W3MoO12 (Pmmm); DFT-r2SCAN; largest W–ligand distance in the first coordination shell 1.905 Å